compound	system	functional	remark	smallest-magnitude principal value of the ¹⁷⁷Hf hyperfine tensor [MHz]	intermediate-magnitude principal value of the ¹⁷⁷Hf hyperfine tensor [MHz]	¹⁷⁷Hf HFC principal value A_ii (greatest in magnitude) [MHz]
monoclinic hafnium oxide	(F(O)–H(i)) defect complex, charge -1, spin 1/2, on the O site with 3 Hf at a mean 2.08 Å, about C1 symmetry, nucleus: Hf with 7 O at 2.07 to 2.30 Å, 3.25 Å from the atom with the most spin	hybrid DFT (HSE06)	hardly checked against measurements for such a metal; this charge is never the stable one; the orbital term is left out, and may be large; the isotropic part lacks core polarization	-2.27	-17.1	-21.8